## Ru2CoNi2Al3 in R3m
PBEsol results
average volume per atom: 12.2 Å^3/atom

## MgMn2F6 in R-3
HSE06 results
average volume per atom: 15.6 Å^3/atom

## PbSn2Te3 in Immm
PET-OMat-S (machine-learned potential) results
average volume per atom: 33.8 Å^3/atom

## Sr5Ca in Pmmn
r2SCAN results
average volume per atom: 54.2 Å^3/atom

## Hf2TiMoN2 in Amm2
PET-OMAD-S (machine-learned potential) results
average volume per atom: 13.5 Å^3/atom

## BaSrO2 in P-6m2
SevenNet-0 (machine-learned potential) results
average volume per atom: 19.6 Å^3/atom

## Sr4PbS5 in I4/m
r2SCAN results
average volume per atom: 27.5 Å^3/atom

## Zr2NiGeSi in C2/m
SevenNet-l3i5 (machine-learned potential) results
average volume per atom: 16.6 Å^3/atom

## BaCaAu2Sb2 in C2/m
PBEsol results
average volume per atom: 27.0 Å^3/atom

## PbCdSn2Se4 in C2/m
PET-MAD-S 1.6 (machine-learned potential) results
average volume per atom: 26.9 Å^3/atom

## YPSe4 in P-1
PET-MAD-S 1.6+D3(BJ) (machine-learned potential) results
average volume per atom: 27.0 Å^3/atom

## NbW2Pt2Si6 in Cm
HSE06 results
average volume per atom: 14.4 Å^3/atom